Crystal; Space group; Theory; Result
LaZr2Ag; P4mm, No. 99; DFT-r2SCAN; "number of electrons in occupied 5d states per La atom 2.5; occupied La 5d band center relative to the Fermi level -1.23 eV; number of electrons in occupied 4f states per La atom 0.1; occupied La 4f band center relative to the Fermi level -0.88 eV; number of electrons in occupied 4d states per Zr atom 3.0; occupied Zr 4d band center relative to the Fermi level -1.40 eV"
Hf2GaAl3; R-3m, No. 166; DFT-r2SCAN; volume per atom 16.9 A^3/atom
Cs3K2TcO6; C2/m, No. 12; DFT-r2SCAN; electron effective mass 1.60 m0
Fr2LiMoBr6; Fm-3m; r2SCAN+U+rVV10; "number of electrons in occupied 4d states per Mo atom 4.6; DOS-weighted average of E − E_VBM over occupied Mo 4d states -2.50 eV; number of electrons in occupied 4p states per Br atom 5.6; DOS-weighted average of E − E_VBM over occupied Br 4p states -1.58 eV"
In2AlCrSe6; C2/c, No. 15; DFT-r2SCAN; energy offset ΔE to the next same-spin valence band 0.03 eV
Hg3UF6; P-31m, No. 162; r2SCAN+rVV10; "EFG tensor eigenvalue Vzz for F 3.98 ×10²¹ V/m²; fluorine electric field gradient (EFG) asymmetry parameter 0.35"
RbDy(SO4)2; Pnna, No. 52; DFT-r2SCAN; "electron effective mass along [100] 1.2 m0; c-axis electron effective mass 7.9 m0; effective electron mass in the b direction 20 m0"
Sc4IrSb; P21/m, No. 11; DFT-r2SCAN; "number of electrons in occupied 5p states per Sb atom 4.0; occupied Sb 5p band center relative to the Fermi level -3.52 eV"
Na3MnSb2Se6; C2/m, No. 12; DFT-r2SCAN; "shortest Mn–Se distance 2.72 Å; shortest Sb–Se distance 2.83 Å; shortest Na–Se distance 2.99 Å"
SrTiIrO6; P312; DFT-r2SCAN; "band-gap shift per unit pressure -1.0 meV/GPa; calculated hydrostatic deformation potential of the gap (dE_g/dlnV) 0.10 eV; calculated volume deformation potential of the minimum direct band gap 0.06 eV; logarithmic derivative of the magnetic moment with respect to volume 0.06; bulk modulus under hydrostatic loading 96.2 GPa"
Ti5Co4Ni; P4/mmm, No. 123; DFT-r2SCAN; "second-order elastic constant C11 257 GPa; second-order elastic constant C12 115 GPa; second-order elastic constant C13 109 GPa; second-order elastic constant C33 276 GPa; second-order elastic constant C44 79.0 GPa; second-order elastic constant C66 80.9 GPa"
Ga2SbOCl7; P21/m, No. 11; r2SCAN+rVV10; "second-order elastic constant C11 17.9 GPa; second-order elastic constant C12 6.5 GPa; second-order elastic constant C13 7.9 GPa; second-order elastic constant C22 17.3 GPa; second-order elastic constant C23 6.7 GPa; second-order elastic constant C33 23.9 GPa"
CsPO2N2H4; P43212, No. 96; DFT-r2SCAN; "density of states effective mass for electrons 0.45 m0; NC (300 K) 7.6e+18 per cm³; energy separation to the next conduction band 0.60 eV; hole effective mass 3.3 m0; hole density-of-states effective mass 3.1 m0; valence band effective density of states Nv at 300 K 1.4e+20 per cm³"
TaMnIr2; P4/mmm, No. 123; DFT-r2SCAN; bulk elastic modulus 248 GPa
In5SnSb3Te; P1, No. 1; r2SCAN+rVV10; "second-order elastic constant C44 18.0 GPa; second-order elastic constant C55 26.7 GPa; second-order elastic constant C66 26.5 GPa; second-order elastic constant C14 -0.1 GPa; second-order elastic constant C15 -0.1 GPa; second-order elastic constant C16 0.1 GPa"
Cu2PaF8; I-42m, No. 121; DFT-r2SCAN; "abs(m_spin) on Cu (SOC) 0.46 Bohr magnetons; total spin magnetic moment with spin-orbit coupling 1.00 μB per formula unit"